GaNbO4 (P2/c); HSE06; separation of the closest pair of atoms 1.883 Å
VMo₂NbS₈ (vanadium molybdenum niobium sulfide) (No. 8), neutral hydrogen at an interstitial site (Hᵢ), vs. pure elements, 24 atoms/cell; rVV10; E_f -0.1 eV